DFT results

According to r2SCAN-D4//ωB97X-D3(BJ), the gas-phase dissociative electron attachment e⁻ + TiCl3(OAc) → TiCl3⁻ + OAc (remark: not checked against measurements) has a thermodynamic energy threshold E_thr at 0 K of 2.21 eV.